compound & symmetry & system & theory & remark & result \\
\hline
aqueous-phase complex formation step [InF$_2$(H$_2$O)$_4$]⁺ + F⁻ ⇄ [InF$_3$(H$_2$O)$_3$] + H$_2$O & - & - & PBE0-D3(BJ)/SMD//B3LYP-D4 with 12 explicit outer waters & the same calculation in ωB97M-V/SMD missed its lab check; the method's mean absolute error on like measurements is 2.2 log units & log10 of the binding constant at 25 °C 1.3 \\
(0001) face of beta-Si$_3$N$_4$ carrying 6.0 NH$_2$ and 6.0 NH groups per square nanometer & - & etch step (*N)2(*NH)Ge(NH2) + HF(g) → (*N)2(*NH)GeF + NH3(g) (HF replacing NH2; Ge in place of the reacting Si atom), computational cell spanning 1.50 nm² in the surface plane & HSE06-D3(BJ)//r2SCAN+rVV10 & r2SCAN+rVV10 missed its lab check on barriers; a higher saddle may lie on the way; the saddle covers only a later part of the step; the saddle covers only part of the step & reverse barrier (from the adsorbed products) 1.21 eV \\
surface reaction CH$_3$C(O)CHC(CH$_2$)O_ads → CH$_2$C(O)CHC(CH$_2$)O_ads + H_ads on NiSi(010) terminated by both Ni and Si atoms (axis convention b < a < c) & - & - & r2SCAN+rVV10//rev-vdW-DF2 & not checked against measurements & reaction energy (each species adsorbed separately) -0.04 eV \\
W adatoms on a W(110) slab & - & 1.14 nm² of surface per periodic cell & RPBE//rev-vdW-DF2 & not checked against measurements & mean formation energy per adsorbate (0.9 per nm², against W(s)) 1.20 eV; mean formation energy per adsorbate (14.1 per nm², against W(s)) 0.01 eV \\
one boron atom incorporated on the scandium sublattice in the outermost plane of the scandium-terminated (010) face of ScSi & - & axes c < a < b, B relaxes off the site & RPBE on rescaled rev-vdW-DF2 geometries & the same calculation in rev-vdW-DF2 missed its lab check on pure metals & substitution energy (B taken from gaseous BH3 minus 3/2 H2, Sc returned to solid Sc) 2.43 eV \\
gas-phase reaction TaF5(py) → TaF5 + pyridine & - & py: pyridine & CCSD(T)//PBE0-D3(BJ) & not checked against measurements & bond dissociation enthalpy at 298 K 144.6 kJ/mol \\
borophosphosilicate glass (BPSG) with 3 B and 2 P atoms per 14 Si atoms (Si$_{28}$B$_6$P$_4$O$_{75}$ cell) & - & reaction B-O + NH3 → B-NH2 + H-O of one molecule with one B-O bond, at one 1.36 Å bond selected for low product energy, attacked B coordinated by 3 O, leaving O by 1 B and 1 Si, B–O–Si angle 149° & PBE0-D3(BJ) on r2SCAN+rVV10 geometries & barely checked against measurements; the glass is a bond-switching model; probably about 0.2 eV too low, to judge by coupled cluster on molecules & transition-state energy (relative to the free gas and the empty glass) 0.72 eV; activation barrier (from the molecule's lowest state beside the bond) 1.60 eV \\
alpha-cristobalite SiO$_2$ (101) surface carrying 4.9 × 10¹⁴ single silanols/cm² & - & band of the twist of CH2 bonded to C and Si (mixed with the rock of CH3 bonded to C; the lower in wavenumber of 2 such; one mode per cell) at the reacting site after the step O-H* + Si(nPr)(OMe)3 → O-Si(nPr)(OMe)2* + MeOH, cell covering 1.6 square nanometres & PBEsol & not checked against measurements; the product may have lower forms; rough, from few k-points & infrared intensity (per cell, summed over both in-plane directions) 18 km/mol \\
neutral Mg atom interacting with a neutral Ni atom in vacuum & - & lowest state found, head-on (180° c.m. scattering), c.m. energies & scalar-relativistic ωB97M-V & not checked against measurements & distance of closest approach (at 1000 eV) 0.4344 Å; distance of closest approach (at 3000 eV) 0.2875 Å \\
a-HfO$_2$ slab with 6.7 surface OH per nm² & - & reaction O-[C3H9Si]* + HfI4 → O-HfI3* + [C3H9Si]I at a full inhibitor layer of (dimethylamino)trimethylsilane (bound by SiMe3(NMe2) + H* → SiC3H9* + C2H7N; 2.5 per nm²), less one molecule per cell,, 10 Pa gas pressure, 1.19 nm² cell & transition-state theory on r2SCAN+rVV10 & not checked against measurements; one patch of a glass that a learned potential made; with estimated vibrations & log10 of the net rate per site in s⁻¹, ignoring competing reactions (150 °C) -4.8; log10 of the net rate per site in s⁻¹, ignoring competing reactions (250 °C) -3.9; log10 of the net rate per site in s⁻¹, ignoring competing reactions (350 °C) -3.6 \\
adsorbate-free Ti(0001) & - & reaction MoCl5 → MoCl4* + Cl* (dissociative adsorption), cell cross-section 1.19 nm² parallel to the surface & rev-vdW-DF2//r2SCAN+rVV10 & not checked against measurements; its electronic state is in doubt; r2SCAN+rVV10's magnetism here may be an artefact & adsorption energy before reaction (negative if bound) -8.93 eV; reaction energy (from the separated reactants to the product) -10.77 eV \\
amorphous In-Ga-Zn oxide (In:Ga:Zn = 5:1:3) & - & Zn atom (bonded to 4 O; 3.69 Å from the defect) at interstitial H (charge +1; as a hydroxyl; nearest metals In at 2.5 Å, In at 2.6 Å, In at 2.7 Å, In at 2.7 Å and In at 3.0 Å) & HSE06 on r2SCAN geometries & such values missed their lab check; a learned potential made the glass & quadrupole coupling C_Q of ⁶⁷Zn -16.3 MHz \\
SiC & P6$_3$mc & H_i at the 90° Si-core Shockley partial in the basal plane, 4H polytype, Burgers vector 1/3⟨1-100⟩, line along ⟨11-20⟩, glide plane (0001), core structure: glide set, with the single-period reconstruction, one defect per 12.3 Å of line & dielectric-dependent r2SCAN hybrid on r2SCAN geometries & the same calculation in r2SCAN missed its lab check in Si; the clean core has a lower form, which was corrected for & binding energy to the dislocation (positive if they attract, charge +1) 1.54 eV \\
Si-I & - & interstitial W diffusion, path: the lowest for long-range travel, charge +1 & r2SCAN & a change of spin could lower the barrier; this method missed its lab check & lowest principal value of the saddle's elastic dipole less the ground state's orientation average (positive if it expands the crystal) 6.5 eV; middle principal value of the saddle's elastic dipole less the ground state's orientation average (positive if it expands the crystal) 6.5 eV; highest principal value of the saddle's elastic dipole less the ground state's orientation average (positive if it expands the crystal) 9.2 eV \\
vacant O site in amorphous In–Ga–Zn oxide (In:Ga:Zn = 3:2:1) & - & sample #6, 174 atoms & HSE06 (relaxed in HSE06) + transition-state theory with r2SCAN prefactors & a learned potential made the glass; not checked against measurements & activation energy of the defect's diffusivity (charge +2, 100 to 400 °C) 1.47 eV; log10 of the diffusivity's Arrhenius prefactor in cm²/s (charge +2, 100 to 400 °C) 0.7 \\
antipolar orthorhombic ZrO$_2$ (Pbca) with 12.5 cat.% La, 6.25 cat.% Si and charge-compensating oxygen vacancies (3.12% of O sites) & - & fully relaxed, single Zr$_{26}$La$_4$Si$_2$O$_{62}$ SQS & HSE06 on r2SCAN+rVV10 geometries & not checked against measurements; the polar phase is strongly distorted & highest filled level relative to the polar Pca21 phase's (aligned at the anions) -0.10 eV; lowest empty level relative to the polar Pca21 phase's (aligned at the anions) -0.14 eV \\
silicon oxidation by aqueous H$_2$O$_2$ in the cluster approximation (Si-Si bond of Si(SiH$_3$)(OH)$_2$-SiH$_3$) & - & multistep oxidation in 1 M etchant with 3 extra explicit solvent waters & B3LYP-D4/C-PCM & this method missed its lab check & Gibbs energy rise at 25 °C (between the two points that set ωB97M-V's barrier) 78.7 kJ/mol \\
perovskite-phase SrTiO$_3$ with C occupying 1 of the Ti sites in 4 formula units & - & unstressed P1 phase & HSE06 on r2SCAN+rVV10 geometries & not checked against measurements & theoretical band gap 3.84 eV \\
missing O atom near the interface of amorphous Al$_2$O$_3$ with amorphous In$_3$GaZn$_2$O$_8$ & - & mixed Al/In coordination (2 Al, 1 In), 2.0 Å inside a-Al$_2$O$_3$ from interface 1 & HSE06 & one site in one model; one charge is only metastable; a nearby site is lower; a lower state of another sort isn't counted; includes a wider rearrangement of the stack; not converged with the cell's size; a lower structure may be missing; this method missed its lab check; includes rebonding & vertical level above valence band of amorphous In3GaZn2O8 (charge +1 to +2) 0.47 eV; relaxation energy after the vertical transition (charge +1 to +2) 2.78 eV; mass-weighted displacement ΔQ between the charge states (+2/+1) 43.5 amu^½ Å \\
amorphous InGaZnO4 (cooled at 3 K/ps) & - & In atom (bonded to 5 O at 2.04 to 2.40 Å), defect-free, quenched sample 4 & r2SCAN & such values missed their lab check, which had only other elements; a learned potential made the glass & quadrupole coupling C_Q of ¹¹⁵In -193 MHz; field-gradient asymmetry η 0.65 \\
cation-deficient rocksalt Al$_{0.75}$Sc$_{0.25}$N with 12.5% Zr and 4.17% compensating vacancies on the cation sublattice & - & fully relaxed, single Al$_{28}$Sc$_{12}$Zr$_6$N$_{48}$ SQS & r2SCAN+rVV10 & this method missed its lab check & energy relative to the wurtzite phase 69.3 meV per formula unit \\
additional F atom in a-Ti$_{42}$Si$_8$N$_{50}$ & - & ensemble average over cells, no zero-point contribution & RPBE on rescaled r2SCAN geometries & not checked against measurements; a most stable site has a host atom moved to another place, and a lower one may have been missed; for H in metallic glasses such barriers are mostly above the measured ones; a learned potential made the glass & activation energy of diffusion 2.50 eV \\
PdTe$_2$ & P$\bar{3}$m1 & r2SCAN-optimized geometry & r2SCAN + Boltzmann transport with a constant mean free path & not checked against measurements; without dispersion, so weakly bound layers or chains may lie too far apart & transverse orbital magnetoresistance Δρ/ρ (averaged over three axes, with field times mean free path at 100 T nm) 2.1 %; transverse orbital magnetoresistance Δρ/ρ (averaged over three axes, with field times mean free path at 1000 T nm) 57 %; longitudinal orbital magnetoresistance Δρ/ρ (averaged over three axes, with field times mean free path at 100 T nm) 1.6 %; longitudinal orbital magnetoresistance Δρ/ρ (averaged over three axes, with field times mean free path at 1000 T nm) 44 % \\
glassy In$_2$O$_3$ & - & O atom (bonded to 4 In; 2.95 Å from the defect) (the higher in coupling of 2 such) at interstitial H (charge -1; as H on metal; nearest metals In at 1.8 Å, In at 1.9 Å, In at 2.8 Å, In at 2.9 Å and In at 3.5 Å) & HSE06 on r2SCAN geometries & such values missed their lab check; a learned potential made the glass; usually not the lowest form at this charge & quadrupole coupling C_Q of ¹⁷O -1.82 MHz \\
amorphous Ga2O3 & - & Ga atom (bonded to 4 O; 3.73 Å from the defect) at an O vacancy (charge 0; the missing O was bonded to 3 Ga; nearest metals Ga at 1.3 Å, Ga at 1.8 Å, Ga at 1.9 Å, Ga at 3.2 Å and Ga at 3.4 Å) & LAK on r2SCAN geometries & such values missed their lab check; a learned potential made the glass; includes a lasting rearrangement of the glass & quadrupole coupling C_Q of ⁷¹Ga -18.2 MHz \\
clean ruthenium (0001) surface & - & Hf(NO3)4 adsorbed on a full inhibitor layer of butanethiol (bound by BuSH → C4H9S* + ½ H2; 5.7 per nm²), less one molecule per cell,, cell footprint 1.57 nm² & r2SCAN+rVV10 & not checked against measurements; the adsorbed precursor is ionized, so this holds only at about one per cell & molecular adsorption energy (negative if bound) -1.04 eV \\
thermal ALD of Al$_3$Sc on Al/Sc-terminated Al$_3$Sc(111) using ScBr$_3$ and then Al(CH$_3$)$_3$ & - & doses: 10 Pa for 2 s then 100 Pa for 10 s, with 5 s purges & a mean-field microkinetic model on RPBE//rev-vdW-DF2 (worse than guessing on published processes) & this model missed its lab check; saturation is unsure, as dense layers rebuild the surface; no growth of Al3Sc, with solid C favoured; that may be false, as this functional puts deposition too far uphill & net Al growth per cycle (200 °C) 0.00 atoms/nm²; net Sc growth per cycle (200 °C) 0.00 atoms/nm² \\
the gas-phase dissociative ionization e⁻ + MoCpH2 → MoCpH + H⁺ + 2 e⁻ & - & - & CCSD(T)//ωB97X-D3(BJ) & not checked against measurements; a ground state's spin is unsure & thermochemical threshold energy at 0 K 16.34 eV \\
Zr substituting for Hf at the 180° domain wall on (010) in ferroelectric orthorhombic (Pca2_1) HfO$_2$ & - & same tetragonal distortion in both domains, no polar-layer offset, q = 0, defect at nonpolar parent coordinates (0, 0, 0), 53 Å² of DW per defect & HSE06 on r2SCAN+rVV10 geometries & not checked against measurements & binding energy to the wall (positive if they attract) 0.022 eV; size of its energy difference between the two domains 0.001 eV \\
gaseous BH(AsH3) & - & name: (arsine)hydridoboron & B2GP-PLYP-D3(BJ)//ωB97X-D3(BJ) & not checked against measurements; a ground state's spin is unsure; a species has a lower, rearranged form; spin-contaminated; an electronic state is unsure; the neutral has a lower form & vertical electron affinity -0.07 eV \\
zinc-blende InP & F-43m & vacancy of P, in its lowest form at each charge & DD-r2SCAN & - & relaxation volume (charge -1, Fermi level at the valence band top) -24.9 Å³; relaxation volume (charge -1, Fermi level at the conduction band bottom) -38.9 Å³; slope of the formation energy with tensile biaxial strain in the (001) plane (charge -1, Fermi level at the valence band top, minimum over orientations) 18 meV/%; slope of the formation energy with tensile biaxial strain in the (001) plane (charge -1, Fermi level at the valence band top, maximum over orientations) 264 meV/%; slope of the formation energy with tensile strain under uniaxial stress along [110] (charge -1, Fermi level at the valence band top, minimum over orientations) 9 meV/%; slope of the formation energy with tensile strain under uniaxial stress along [110] (charge -1, Fermi level at the valence band top, maximum over orientations) 131 meV/% \\
antipolar Pbca-ZrO$_2$ with 6.25% of the host cations replaced by silicon & - & in-plane lattice fixed to the polar phase's (001) plane at -3% biaxial strain, most stable orientation of this phase, one Zr$_{30}$Si$_2$O$_{64}$ special quasirandom structure & LDA & not checked against measurements & energy relative to the polar Pca21 film -32.5 meV per formula unit \\